Simulation summary

Task: estimate the TM result for arsenic on the tin site in L12 Ni$_{3}$Sn (1 in 8).
Answer: density of states within about 0.4 eV of the Fermi level 0.720 states/eV per atom

Task: estimate the PBEsol result for a neutral gallium-on-iridium antisite (site 1 of 3) in La$_{2}$Ir$_{4}$CuGa$_{3}$ (space group P$\bar{4}$m2, No. 115) (30-atom cell).
Answer: density of states within about 0.4 eV of the Fermi level 0.490 states/eV per atom

Q: What does HSE06 give for chlorine on the tellurium site (site 2 of 2) in RhPd$_{3}$Te$_{6}$ (space group R3, No. 146) (1 in 18)?
A: The density of states within about 0.4 eV of the Fermi level is 0.405 states/eV per atom.

Task: estimate the r2SCAN result for a neutral aluminum-on-yttrium antisite (17-fold site) in Y$_{3}$Ru$_{2}$Al$_{9}$ (space group Immm, No. 71) (28-atom cell) (remark: doubtful: the average over energy may be far from the value at the Fermi level itself, and can even change the other way).
Answer: density of states within about 0.4 eV of the Fermi level 0.371 states/eV per atom